formula; space group; method; result
Au5Si; P1; r2SCAN meta-GGA; "5d-projected local density of states at the Fermi level per eV per gold atom 0.070; 3p-projected local density of states at the Fermi level per eV per silicon atom 0.29"
MgTaFe4; F-43m; r2SCAN meta-GGA; "5d-projected local density of states at the Fermi level per eV per tantalum atom 0.38; 3d-projected local density of states at the Fermi level per eV per iron atom 0.33"
Sr5AuIn4; P4/mmm; r2SCAN meta-GGA; "4d-projected local density of states at the Fermi level per eV per strontium atom 0.47; 5d-projected local density of states at the Fermi level per eV per gold atom 0.040; 5s-projected local density of states at the Fermi level per eV per indium atom 0.043; 5p-projected local density of states at the Fermi level per eV per indium atom 0.61"
LaYPdAg; Amm2; r2SCAN meta-GGA; "5d-projected local density of states at the Fermi level per eV per lanthanum atom 1.00; 4f-projected local density of states at the Fermi level per eV per lanthanum atom 0.10; 4d-projected local density of states at the Fermi level per eV per yttrium atom 0.83; 4d-projected local density of states at the Fermi level per eV per palladium atom 0.11; 4d-projected local density of states at the Fermi level per eV per silver atom 0.044"
NiMn5S8; F-43m; r2SCAN meta-GGA; "3d-projected local density of states at the Fermi level per eV per nickel atom 0.52; 3d-projected local density of states at the Fermi level per eV per manganese atom 0.29; 3p-projected local density of states at the Fermi level per eV per sulfur atom 0.25"
Ag2AuGa8; C2/m; r2SCAN meta-GGA; "4d-projected local density of states at the Fermi level per eV per silver atom 0.057; 5d-projected local density of states at the Fermi level per eV per gold atom 0.095; 4s-projected local density of states at the Fermi level per eV per gallium atom 0.090; 4p-projected local density of states at the Fermi level per eV per gallium atom 0.25"
PdTi2Se6; C2/m; r²SCAN+rVV10; "4d-projected local density of states at the Fermi level per eV per palladium atom 0.13; 3d-projected local density of states at the Fermi level per eV per titanium atom 0.25; 4p-projected local density of states at the Fermi level per eV per selenium atom 0.26"
BaGaAsF; P4/nmm; r2SCAN meta-GGA; "5d-projected local density of states at the Fermi level per eV per barium atom 0.13; 4s-projected local density of states at the Fermi level per eV per gallium atom 0.12; 4p-projected local density of states at the Fermi level per eV per gallium atom 0.22; 4s-projected local density of states at the Fermi level per eV per arsenic atom 0.041; 4p-projected local density of states at the Fermi level per eV per arsenic atom 0.11; 2p-projected local density of states at the Fermi level per eV per fluorine atom 0.007"